Calculated properties

[HSE06] an Al vacancy near the interface of Si3N4 on the polar faces of Al0.25Ga0.75N, 5.8 Å into the Al0.25Ga0.75N from interface 1, the metal face, (0001), of Al0.25Ga0.75N against Si3N4, at a site bonded to 4 N (remark: one site in one model; a metastable level; the defect moves or rebonds away from this site; this method missed its lab check): Et − Ev (+3/+2), Al0.25Ga0.75N = 1.26 eV, trap level (+3/+2) below EC of Al0.25Ga0.75N = 2.46 eV, trap energy ET − EV for the +3/+2 transition, with respect to the a-Si3N4 valence band = 0.44 eV, thermodynamic transition level (+3/+2), energy below the conduction band minimum of amorphous Si3N4 = 4.01 eV
[r2SCAN] an N dangling bond (backed by three Ga) with S in place of the N near the interface of SiO2 on the polar faces of Al0.25Ga0.75N, 1.1 Å into the Al0.25Ga0.75N from interface 2, the N face, (000-1), of Al0.25Ga0.75N against SiO2 (remark: one site in one model; a metastable level in HSE06; the same calculation in HSE06 missed its lab check): Et − Ev (+1/0), Al0.25Ga0.75N = 0.30 eV
[r2SCAN] an N vacancy near the interface of Al2O3 on Al0.25Ga0.75N(0001), 3.5 Å into the Al0.25Ga0.75N from interface 2, the N face, (000-1), of Al0.25Ga0.75N against Al2O3, at a site bonded to 4 Ga (remark: one site in one model; not converged with the cell's size; the same calculation in HSE06 missed its lab check): Et − Ev (+3/+1), Al0.25Ga0.75N = 0.46 eV